First-principles data

PdTe5 (space group C2/m) was studied in TM, where its average DOS within approximately ±0.2 eV of the Fermi level equals 0.229 states/eV per atom.

Within EAM (force field), Ag₃Cu₅ (space group #10) (under biaxial strain of -1.5% in the (001) plane) is found to have an E(ε) − E(0) of 0.868 meV/atom and an average in-plane normal stress (+ tensile, − compressive) of -0.722 GPa.

Within r2SCAN, ZrSiSe (space group #129) is found to have a lowest zone-centre optic mode frequency (negative when imaginary) of 110.7 1/cm.

La6Al2O (space group Fm-3m) was studied in PBEsol, where its ΔE_f equals -0.74 eV per atom.